Computed values

formula & system & functional & remark & mean cation Bader charge in cation plane 7 [e] & mean cation Bader charge in cation plane 8 [e] \\
\hline
shorted metal-ferroelectric-metal structure of Pca2_1 Hf$_{0.5}$Zr$_{0.5}$O$_2$(001) with Mo(110) as top and bottom electrodes & 8 cation planes thick, ordered alloy, bcc Mo strained to fit the film, abrupt single-domain model, polarization counted from cubic fluorite, with 1 O removed for each outermost cation at its top interface, polarized away from the top interface, planes counted from the interface that the polarization points away from & r²SCAN+rVV10 & not checked against measurements & 2.66 & 2.26 \\